According to r²SCAN, monoclinic NH4VHCl2 in No. 11 has a mass per unit volume of 2.11 g cm⁻³, an energy above the convex hull of competing phases of 44 meV per atom and a cohesion energy of 3.37 eV/atom. At the r²SCAN level, TiMnFe in Cmcm (no spin) shows a mass per unit volume of 7.23 g cm⁻³, a cohesion energy of 4.13 eV/atom and a N(E_F) of 1.452 per eV per atom. According to r2SCAN+rVV10, orthorhombic InLa2Se4Cl in No. 55 has a mass per unit volume of 6.21 g cm⁻³, an energy above the convex hull of competing phases of 1 meV per atom and a cohesion energy of 4.84 eV/atom. According to r2SCAN+rVV10, CuTeCl in C2 has a mass per unit volume of 4.63 g cm⁻³, an energy above the convex hull of competing phases of 51 meV per atom and a cohesion energy of 3.06 eV/atom. According to r2SCAN+rVV10, Tl2Cd3Se4 in C222 (no spin) has a mass per unit volume of 6.95 g cm⁻³ and a cohesion energy of 2.70 eV/atom. According to r²SCAN, Y2NiRuO6 in P21/c has a mass per unit volume of 6.41 g cm⁻³, an energy above the convex hull of competing phases of 4 meV per atom and a cohesion energy of 6.17 eV/atom. According to GGA-PBE, Gd3Ni2 in Pnma has a mass per unit volume of 7.96 g cm⁻³, an energy above the convex hull of competing phases of 96 meV per atom, a cohesion energy of 4.35 eV/atom and a N(E_F) of 1.03 per eV per atom. At the r2SCAN+rVV10 level, tetragonal SnNaKSb2 in No. 119 shows a mass per unit volume of 4.37 g cm⁻³, an energy above the convex hull of competing phases of 51 meV per atom, a cohesion energy of 2.60 eV/atom and a N(E_F) of 0.05 per eV per atom. According to GGA-PBE, hexagonal GaNiFe in No. 194 has a mass per unit volume of 8.28 g cm⁻³, an energy above the convex hull of competing phases of 79 meV per atom, a cohesion energy of 4.29 eV/atom and a N(E_F) of 1.03 per eV per atom. According to r2SCAN+rVV10, orthorhombic manganese(III) oxychloride (MnOCl) in No. 59 has a mass per unit volume of 3.67 g cm⁻³, an energy above the convex hull of competing phases of 81 meV per atom, a cohesion energy of 4.33 eV/atom and a N(E_F) of 0.29 per eV per atom. At the r2SCAN+rVV10 level, Rb2SiS3 in C2/m shows a mass per unit volume of 2.81 g cm⁻³, an energy above the convex hull of competing phases of -40 meV per atom and a cohesion energy of 3.94 eV/atom. According to r2SCAN+U, triclinic FeCoBi2O6 in No. 1 has a mass per unit volume of 8.62 g cm⁻³ and an energy above the convex hull of competing phases of 50 meV per atom. At the r²SCAN level, rhombohedral ZrAlMgN3 in No. 160 shows a mass per unit volume of 4.52 g cm⁻³, an energy above the convex hull of competing phases of 105 meV per atom and a cohesion energy of 5.74 eV/atom. According to r²SCAN, CsP2 in R-3m has a mass per unit volume of 3.17 g cm⁻³, an energy above the convex hull of competing phases of 79 meV per atom, a cohesion energy of 2.98 eV/atom and a N(E_F) of 0.36 per eV per atom. According to GGA-PBE, Sr2VI6 in R-3 has a mass per unit volume of 3.87 g cm⁻³, an energy above the convex hull of competing phases of 31 meV per atom and a cohesion energy of 3.12 eV/atom. At the r2SCAN+D4 level, monoclinic C2H3O2Cl in No. 4 shows a mass per unit volume of 1.50 g cm⁻³ and an energy above the convex hull of competing phases of 416 meV per atom. According to r2SCAN+U, trigonal Cr3Si2O7 in No. 164 has a mass per unit volume of 3.06 g cm⁻³ and an energy above the convex hull of competing phases of 156 meV per atom. At the r²SCAN level, orthorhombic Ba(OH)2·H2O in No. 26 shows a mass per unit volume of 3.70 g cm⁻³, an energy above the convex hull of competing phases of -4 meV per atom and a cohesion energy of 4.11 eV/atom. In experiments on Ba(OH)2(H2O) (phase not stated), the density is 3.743 g/cm³ (298 K). According to GGA-PBE, orthorhombic AgCs3Te2 in No. 63 has a mass per unit volume of 4.47 g cm⁻³, an energy above the convex hull of competing phases of 62 meV per atom and a cohesion energy of 2.35 eV/atom. At the r2SCAN+rVV10 level, rhombohedral cesium trichlorostannate (CsSnCl3) in No. 160 shows a mass per unit volume of 3.50 g cm⁻³ and a cohesion energy of 3.33 eV/atom. Experimentally, CsSnCl3 (monoclinic, P21/c) has a density of 3.45 g/cm³ (single crystal, directly measured density). At the r²SCAN level, rhombohedral ScZn3CsSe5 in No. 160 shows a mass per unit volume of 5.03 g cm⁻³, an energy above the convex hull of competing phases of 42 meV per atom and a cohesion energy of 3.40 eV/atom. At the r²SCAN level, cubic Rh2CoSe4 in No. 227 shows a mass per unit volume of 7.01 g cm⁻³, an energy above the convex hull of competing phases of -22 meV per atom and a cohesion energy of 4.15 eV/atom. According to r²SCAN, orthorhombic Ga2Ni2Er3Si2 in No. 38 has a mass per unit volume of 8.63 g cm⁻³, an energy above the convex hull of competing phases of 74 meV per atom and a N(E_F) of 0.30 per eV per atom. According to r²SCAN, trigonal platinum(IV) selenide (PtSe2) in No. 164 has a mass per unit volume of 8.40 g cm⁻³, an energy above the convex hull of competing phases of -114 meV per atom and a cohesion energy of 4.04 eV/atom. In the lab, it shows a density of 9.53 g/cm³. According to r2SCAN+U, orthorhombic VNiO3 in No. 63 has a mass per unit volume of 3.82 g cm⁻³ and an energy above the convex hull of competing phases of 61 meV per atom. According to r²SCAN, L21 SnTiFe2 (no spin) has a mass per unit volume of 8.60 g cm⁻³ and a cohesion energy of 4.39 eV/atom. According to r²SCAN, calcite-type TiBO3 in R-3c has a mass per unit volume of 3.79 g cm⁻³ and a cohesion energy of 6.72 eV/atom. According to GGA-PBE, orthorhombic barium disilicate (BaSi2O5) in No. 36 has a mass per unit volume of 3.51 g cm⁻³ and a cohesion energy of 6.20 eV/atom. In the lab, BaSi2O5 (orthorhombic, Pnma) shows a density of 3.7 g/cm³ (298 K). According to GGA-PBE, Cs2S in Pnma has a mass per unit volume of 3.90 g cm⁻³, an energy above the convex hull of competing phases of 22 meV per atom and a cohesion energy of 2.50 eV/atom. As measured, Cs2S (Pnma) has a density of 4.19 g/cm³ (direct density measurement) and a cohesive energy of 2.74 eV per atom (heats of formation). At the r2SCAN+rVV10 level, rhombohedral Ta2CBr2 in No. 166 shows a mass per unit volume of 9.54 g cm⁻³, an energy above the convex hull of competing phases of 78 meV per atom, a cohesion energy of 6.29 eV/atom and a N(E_F) of 0.20 per eV per atom. At the r²SCAN level, Ca4Fe2Al2O11 in C2 shows a mass per unit volume of 3.97 g cm⁻³ and a cohesion energy of 5.65 eV/atom. According to r²SCAN, hexagonal Ac3NS3 in No. 176 has a mass per unit volume of 5.97 g cm⁻³, an energy above the convex hull of competing phases of 124 meV per atom and a cohesion energy of 5.62 eV/atom.